Simulation summary

[rev-vdW-DF2] MoW3S12 (P4, No. 75) (remark: doubtful: the cell and its end members may not have kept one structure): formation energy referenced to the P4/ncc phases of WS3 and MoS3 = -0.043 meV per atom